Simulation summary

When Ga1 K6 Na3 Sb4 (P6_3/mmc) is calculated with r2SCAN+rVV10, the electron DOS effective mass is 0.70 m0, the 300 K effective density of conduction-band states NC is 1.5e+19 per cm³, the gap to the next-higher conduction band is 0.00 eV, the hole effective mass is 1.2 m0, the density-of-states mass md* for holes is 3.1 m0 and the effective density of states in the valence band at 300 K is 1.4e+20 per cm³.
When Ba2Eu3Si7 (P-62m) is calculated with r2SCAN meta-GGA, the mean atomic volume is 25 A^3/atom.
When Al7 Cu5 Sr1 (Imm2) is calculated with r2SCAN meta-GGA, the g(EF) is 0.23 per eV per atom.
When Ga2 Pt1 Sr1 (Cmcm) is calculated with r2SCAN meta-GGA, the interband ε2 at 3 eV is 5.9 and the interband ε2 at 5 eV is 5.2.
We ran r2SCAN meta-GGA on LaRh (Cmcm) and found that its G is 19.4 GPa, its Young's modulus is 53.7 GPa, its lateral contraction ratio ν is 0.39, its density is 8.50 g/cm³, its inverse volume compressibility is 77.9 GPa and its universal anisotropy factor AU is 0.85.
We ran r2SCAN meta-GGA on Ca2Rh3Ir2B4 (Fmmm) and found that its Ca-3d N(EF) per eV per Ca atom is 0.15, its Rh-4d N(EF) per eV per Rh atom is 0.40, its Ir-5d N(EF) per eV per Ir atom is 0.29 and its B-2p N(EF) per eV per B atom is 0.28.
When Ca4BiNTe (Cmcm) is calculated with r2SCAN+rVV10, the energy separation between the two highest valence bands is 0.00 eV.
We ran r2SCAN+rVV10 on As2 In1 K3 (Ibam) and found that its calculated minimum direct band gap is 0.97 eV.